Calculations on rhombohedral CdHg₃S₄ (R3m) (uniaxial strain ε = -1.2% along [112̄0]) with DFT (r2SCAN) yield a lattice constant a of 4.199 Å, a lattice constant c of 41.10 Å, a density of 6.749 g/cm³, a mean distance to the nearest neighbour of 2.559 Å, a shortest distance from S to its first shell of neighbours of 2.549 Å and a longest distance from S to its first shell of neighbours of 2.571 Å.